Simulation summary

Task: estimate the PBEsol result for orthorhombic CaZr$_{2}$TeO$_{8}$ in Cmmm.
Answer: lowest optical-branch frequency at the BZ center (negative for an imaginary mode) 97.21 cm⁻¹

Task: estimate the PET-OMat-S+D3(BJ) (machine-learned potential) result for As2Se3 in C2/m (+3% uniaxial strain along [100]).
Answer: lowest optical-branch frequency at the BZ center (negative for an imaginary mode) 52.66 cm⁻¹

Task: estimate the PET-OMat-S (machine-learned potential) result for TaWV4 in Cmmm.
Answer: lowest optical-branch frequency at the BZ center (negative for an imaginary mode) 120.6 cm⁻¹

Q: What does PBEsol give for rhombohedral Na$_{5}$Ga$_{2}$ in R$\bar{3}$m?
A: The lowest optical-branch frequency at the BZ center (negative for an imaginary mode) is 32.56 cm⁻¹.

Q: What does r²SCAN give for monoclinic MgB$_{2}$SeS$_{3}$ in Cm ((100) biaxial strain, ε$_{∥}$ = +2.25%, ε$_{⊥}$ = 0)?
A: The lowest optical-branch frequency at the BZ center (negative for an imaginary mode) is 98.19 cm⁻¹.

Q: What does r²SCAN give for orthorhombic V$_{4}$Pd in Fmmm?
A: The lowest optical-branch frequency at the BZ center (negative for an imaginary mode) is 21.12 cm⁻¹.

Q: What does LDA give for rhombohedral InGa$_{2}$AlSb$_{4}$ in R3m?
A: The lowest optical-branch frequency at the BZ center (negative for an imaginary mode) is 32.09 cm⁻¹.

Q: What does PET-OMat-S (machine-learned potential) give for tetragonal VRuPt$_{2}$ in P4/mmm (with the lattice vectors of VFePt$_{2}$)?
A: The lowest optical-branch frequency at the BZ center (negative for an imaginary mode) is 107.0 cm⁻¹.

Task: estimate the EAM (force field) result for rhombohedral MoPt$_{3}$ in R$\bar{3}$m.
Answer: lowest optical-branch frequency at the BZ center (negative for an imaginary mode) 45.31 cm⁻¹

Q: What does PBEsol give for AlBN2 in Pmn21 (at 8 GPa)?
A: The lowest optical-branch frequency at the BZ center (negative for an imaginary mode) is 280.3 cm⁻¹, the average lattice thermal conductivity at 300 K is 103.6 W/(m K) and the lattice thermal conductivity (κ$_{xx}$ + κ$_{yy}$ + κ$_{zz}$)/3 at 300 K with one isotope per element is 106.2 W/(m K).

Task: estimate the r2SCAN+D3(BJ) result for Ge2S3Se in P-3m1.
Answer: lowest optical-branch frequency at the BZ center (negative for an imaginary mode) 99.43 cm⁻¹

Q: What does rVV10 give for rhombohedral ZrTe$_{2}$ in R$\bar{3}$m (-2.4% uniaxial strain parallel to [11$\bar{2}$0])?
A: The lowest optical-branch frequency at the BZ center (negative for an imaginary mode) is 93.45 cm⁻¹.